DFT results

L12 TiRh$_3$ was studied in PET-OMAD-S (machine-learned potential) (remark: without LO-TO splitting), where its highest Γ-point phonon frequency equals 222 cm^-1.